DFT results

Crystal & Symmetry & Functional & Remark & Result \\
\hline
La3O3Se & R-3 & r²SCAN & - & volume 21.9 Å³/atom \\
Cd$_3$BeSe$_4$ & P-43m & derived from HSE06, and from the study of doping limits (r²SCAN+rVV10, against HSE06's band edges) & - & span between the two doping limits 2.56 eV \\
Cs$_{15}$NaTa$_8$I$_{48}$ & Cm & r²SCAN+rVV10 & - & net moment 0.11 μB/atom \\
(210)-oriented NbNiP surface & Pnma & PET-MAD, on structures that it relaxed and DFT didn't & on (210), next to Nb and Ni & barrier to splitting adsorbed H2 by a learned potential, which relaxed the structures 0.23 eV; transition-state energy for splitting H2 by a learned potential, which relaxed the structures -0.01 eV; energy of H2's fragments side by side by a learned potential, which relaxed the structures -0.58 eV \\